First-principles data

r2SCAN meta-GGA gives tetragonal V4MoAl (P4/mmm, no. 123) (pressure: 6 GPa) a change in volume of -2.978 %. r2SCAN meta-GGA predicts that trigonal B3PAsSb (P3m1, no. 156) (pressure: 8 GPa) has a change in volume of -5.264 %. r2SCAN meta-GGA predicts that rhombohedral InGaZnO4 (R3m, no. 160) (pressure: 4 GPa) has a change in volume of -2.101 %. HSE06 hybrid DFT predicts that trigonal InGa3P2As2 (P3m1, no. 156) (pressure: 2 GPa) has a change in volume of -2.526 %. r2SCAN+D3(BJ) gives trigonal Hf2TiSe3Te3 (P3m1, no. 156) (pressure: 1.5 GPa) a change in volume of -4.426 %. r2SCAN+D3(BJ) predicts that CdI2-type HfSe2 (pressure: 1.5 GPa) has a change in volume of -4.127 %. r2SCAN meta-GGA gives CuAu-ordered GaAlN2 (pressure: 6 GPa) a change in volume of -2.754 %. HSE06 hybrid DFT gives hexagonal AuCuGa2O4 (P-6m2, no. 187) (pressure: 16 GPa) a change in volume of -7.728 %. r2SCAN meta-GGA predicts that trigonal InGa2N2As (P3m1, no. 156) (pressure: 15 GPa) has a change in volume of -9.995 %. r2SCAN meta-GGA gives rhombohedral MgZrN2 (R-3m, no. 166) (pressure: 10 GPa) a change in volume of -4.663 %. r2SCAN meta-GGA predicts that tetragonal Ge4AsP3 (I4mm, no. 107) (pressure: 3 GPa) has a change in volume of -3.365 %. r2SCAN meta-GGA gives B7N4P3 (I-4m2) (at 4.5 GPa) a change in volume of -1.686 %. r2SCAN meta-GGA predicts that trigonal GaB2P3 (P3m1, no. 156) (pressure: 16 GPa) has a change in volume of -9.859 %. HSE06 hybrid DFT predicts that rhombohedral Cd3HgTe4 (R3m, no. 160) (pressure: 2 GPa) has a change in volume of -4.414 %. r2SCAN meta-GGA gives MgZnO2 (P4/nmm) (at 2 GPa) a change in volume of -1.067 %. r2SCAN meta-GGA predicts that tetragonal Ge3Si (P-4m2, no. 115) (pressure: 4 GPa) has a change in volume of -4.584 %. HSE06 hybrid DFT gives rhombohedral K3Cu3P2 (R-3m, no. 166) (pressure: 1 GPa) a change in volume of -3.326 %. r2SCAN meta-GGA gives hexagonal AuZn5 (P-62m, no. 189) (pressure: 7.5 GPa) a change in volume of -5.629 %. r2SCAN meta-GGA predicts that tetragonal SrMg2H6 (P4/mmm, no. 123) (pressure: 4 GPa) has a change in volume of -7.656 %. r2SCAN meta-GGA gives trigonal CaCd2Sb2 (P-3m1, no. 164) (pressure: 4 GPa) a change in volume of -7.382 %. r2SCAN+D3(BJ) predicts that trigonal WMo3SSe7 (P3m1, no. 156) (pressure: 1.5 GPa) has a change in volume of -3.006 %. r2SCAN meta-GGA gives trigonal CaScAu2Ga2 (P-3m1, no. 164) (pressure: 2 GPa) a change in volume of -2.624 %. r2SCAN meta-GGA predicts that Si3Ge2Sn (I-4m2) (at 3 GPa) has a change in volume of -3.520 %. r2SCAN meta-GGA gives tetragonal Co2NiAl (P4/mmm, no. 123) (pressure: 12 GPa) a change in volume of -5.449 %.